DFT-PBE gives WCoSi (space group Pnma) (on the lattice of WPdSi) an avg. NN distance rNN of 2.475 Å and a mean Co-site bond distance (CN = 4) of 2.397 Å.